{"formula": "θ-Al₂O₃", "case": "Hf dopant on an Al site paired with a Si dopant on an Al site (Hf_Al–Si_Al), charge +1, spin 1/2, on the Al site with 4 O at a mean 1.77 Å and the Al site with 6 O at a mean 1.93 Å, about Cs symmetry, nucleus: Si with 4 O at 1.63 to 1.66 Å, part of the defect, 3.23 Å from the atom with the most spin", "xc": "DD-PBE0 on HSE06 geometries", "remark": "this charge is never the stable one", "net spin on the atom (in its Voronoi cell) [electrons]": 0.001}
{"formula": "4H-SiC", "case": "N dopant on a C site paired with a Si antisite on the C site (N_C–Si_C), 4H polytype, charge 0, spin 1/2, on the hexagonal site of C and the quasi-cubic site of C, about Cs symmetry, nucleus: Si with 2 C at 1.87 Å, 1 N at 1.91 Å and 1 Si at 2.17 Å, with the most spin", "xc": "DD-PBE0 on HSE06 geometries", "remark": "this charge is never the stable one", "net spin on the atom (in its Voronoi cell) [electrons]": 0.166}
{"formula": "hexagonal La₂O₃", "sg": "#164", "case": "Zr dopant on a La site paired with a native O interstitial (Zr_La–Oᵢ), charge 0, spin 1/2, about Cs symmetry, nucleus: La with 7 O at 2.37 to 2.71 Å, 2.55 Å from the atom with the most spin, mean of 2 alike", "xc": "r2SCAN on HSE06 geometries", "remark": "this charge is never the stable one", "net spin on the atom (in its Voronoi cell) [electrons]": -0.002}
{"formula": "diamond cubic Si", "sg": "Fd-3m", "case": "Bi on Si's site next to a vacancy of Si, charge 0, spin 1/2, about Cs symmetry, nucleus: Si with 3 Si at 2.34 to 2.35 Å, 3.85 Å from the atom with the most spin", "xc": "hybrid DFT (HSE06)", "remark": "the ground state is unsure; may be spin-contaminated", "net spin on the atom (in its Voronoi cell) [electrons]": -0.416, "net s spin on the atom (in its PAW sphere) [electrons]": -0.029, "net p spin on the atom (in its PAW sphere) [electrons]": -0.143, "net d spin on the atom (in its PAW sphere) [electrons]": 0.003}
{"formula": "monoclinic HfO₂", "case": "Si dopant on a Hf site paired with a Sn dopant on a Hf site (Si_Hf–Sn_Hf), charge -1, spin 1/2, about C1 symmetry, nucleus: Si with 4 O at 1.65 to 1.72 Å, part of the defect, 3.92 Å from the atom with the most spin", "xc": "PBEsol on HSE06 geometries", "remark": "this charge is never the stable one", "net spin on the atom (in its Voronoi cell) [electrons]": 0.010}
{"formula": "cubic Y₂O₃", "case": "F dopant on an O site paired with a F dopant on an O site (F_O–F_O), charge +1, spin 1/2, about C1 symmetry, nucleus: F with 4 Y at 2.29 to 2.42 Å, part of the defect, 2.42 Å from the atom with the most spin", "xc": "hybrid DFT (HSE06)", "remark": "this charge is never the stable one", "net spin on the atom (in its Voronoi cell) [electrons]": 0.092, "net s spin on the atom (in its PAW sphere) [electrons]": 0.002, "net p spin on the atom (in its PAW sphere) [electrons]": 0.010}
{"formula": "HfZrO₄", "sg": "#7", "case": "Si dopant on a Hf site paired with an O monovacancy (Si_Hf–V_O), polar orthorhombic phase, Hf and Zr in alternate (001) planes, charge +1, spin 1/2, on the O site with 2 Hf and 2 Zr at a mean 2.19 Å, about C1 symmetry, nucleus: Hf with 6 O at 2.02 to 2.28 Å, with the most spin", "xc": "r2SCAN on HSE06 geometries", "remark": "this charge is never the stable one", "net spin on the atom (in its Voronoi cell) [electrons]": 0.272}